First-principles data

HfO2 (amorphous) between the (110) faces of two tungsten electrodes, mean line of the regular Hf atoms 3 to 5.5 Å from the metal in the amorphous HfO2 in a stack; PBEsol on r²SCAN geometries (remark: one small model of the interface; the stack has a lower, rebuilt form; the frozen core made Hf's shifts 21% too large in test molecules); 1σ site-to-site variation in initial-state ΔBE(Hf 4f) 0.25 eV
O-enriched TiN(001)/monoclinic HfO2(010)/TiN(001) heterostructure (O excess of 7.5 nm⁻²), mean line of the regular Hf atoms 3 to 5.5 Å from the metal in the monoclinic HfO2(010) in a stack; PBEsol on r²SCAN geometries (remark: one small model of the interface; the frozen core made Hf's shifts 21% too large in test molecules); 1σ site-to-site variation in initial-state ΔBE(Hf 4f) 0.21 eV
a-HfO2/ML-WSe2, mean line of the regular Hf atoms inside the amorphous HfO2 in a stack; PBEsol on HSE06+D3(BJ) geometries (remark: one small model of the interface; the frozen core made Hf's shifts 21% too large in test molecules); 1σ site-to-site variation in initial-state ΔBE(Hf 4f) 0.28 eV
HfO2 (amorphous) between the (0001) faces of two ruthenium electrodes, mean line of the regular Hf atoms 3 to 5.5 Å from the metal in the amorphous HfO2 in a stack; PBEsol on r²SCAN geometries (remark: one small model of the interface; the stack has a lower, rebuilt form; the frozen core made Hf's shifts 21% too large in test molecules); 1σ site-to-site variation in initial-state ΔBE(Hf 4f) 0.29 eV